First-principles data

When ordered Mg0.75Zn0.25V2O4 (C2, #5) is calculated with r2SCAN+U, the effective electron mass in the b direction is 11 m0, the me* at 16° from [10−1] is 15 m0 and the me* at 16° from [101] is 16 m0.
We ran DFT-r2SCAN on the Ti-Au-Sn compound Ti8AuSn2 (C2/m, #12) and found that its N_3d(EF) of Ti in states/(eV·Ti atom) is 0.80, its N_5d(EF) of Au in states/(eV·Au atom) is 0.067, its N_5s(EF) of Sn in states/(eV·Sn atom) is 0.016 and its N_5p(EF) of Sn in states/(eV·Sn atom) is 0.11.
When Suzuki-type MgLi6Br8 is calculated with DFT-r2SCAN, the mean atoms-in-molecules (AIM) charge on Li is 0.91 e, the mean atoms-in-molecules (AIM) charge on Mg is 1.71 e and the mean atoms-in-molecules (AIM) charge on Br is -0.90 e.
When Rb5AsSe4Cl2 (Amm2, #38) is calculated with r2SCAN+rVV10 shifted to the HSE06 gap, the refractive index in the long-wavelength limit is 1.86, the ion-clamped dielectric constant is 3.45, the real part of the complex refractive index at 589 nm is 1.94, the double refraction at long wavelengths is 0.007, the optical birefringence at 589 nm is 0.023 and the absorption threshold for vertical transitions at α = 1 μm⁻¹ is 2.90 eV.
We ran DFT-r2SCAN on the Fe-Rh-Pd compound Fe2RhPd3 (Cmmm, #65) (remark: metallic, and in good metals electrons carry most of the heat) and found that its bulk modulus divided by modulus of rigidity is 2.68, its longitudinal acoustic velocity is 5.21 km s⁻¹, its shear wave velocity is 2.60 km s⁻¹, its average speed of sound is 2.92 km s⁻¹, its TD is 360 K and its minimum phonon thermal conductivity is 0.99 W m-1 K-1.
We ran DFT-r2SCAN on the rubidium potassium zinc hydride RbKZnH4 (Cmcm, #63) and found that its E_form is -0.30 eV per atom.
When the sodium titanium iodide NaTi2I6 (C2, #5) is calculated with r2SCAN+U+rVV10, the energy above the convex hull is 33 meV per atom, the mass per unit volume is 4.58 g/cm3 and the formation energy per atom including spin-orbit coupling is -1.033 eV per atom.
When Te2S3Cl (P-1, #2) is calculated with r2SCAN+rVV10, the Te 5s orbital occupancy per atom is 1.9, the centroid of the occupied Te 5s PDOS (E_VBM = 0) is -11.30 eV, the Te 5p orbital occupancy per atom is 3.3, the S 3p orbital occupancy per atom is 4.4, the centroid of the occupied S 3p PDOS (E_VBM = 0) is -3.20 eV and the Cl 3p orbital occupancy per atom is 5.5.
We ran DFT-r2SCAN on the cesium mercury osmium fluoride Cs2HgOsF6 (C2/m, #12) and found that its electron density-of-states effective mass is 22 m0, its effective density of states in the conduction band at 300 K is 2.7e+21 cm⁻³, its energy offset of the next same-spin conduction band is 0.00 eV, its energy separation to the opposite-spin conduction band minimum is 1.99 eV, its hole density-of-states effective mass is 18 m0 and its hole effective density of states (Nv) at 300 K is 1.9e+21 cm⁻³.
We ran DFT-r2SCAN on the Li-Cu-Sn compound Li2CuSn (F-43m, #216) and found that its N_3d(EF) of Cu in states/(eV·Cu atom) is 0.12, its N_5s(EF) of Sn in states/(eV·Sn atom) is 0.026 and its N_5p(EF) of Sn in states/(eV·Sn atom) is 0.69.
We ran r2SCAN+U on ZnFeO2F5 (Imma, #74) and found that its hole effective density of states (Nv) at 300 K is 1.8e+21 cm⁻³, its VB1–VB2 splitting in the spin channel of the VBM is 0.00 eV and its energy offset to the valence-band maximum of the other spin channel is 0.12 eV.
We ran DFT-r2SCAN on Ta3W4Mo2 (P-3m1) and found that its real permittivity ε′ at 633 nm is -3.7 and its absorptive part ε2 of the complex permittivity for 633 nm light is 25.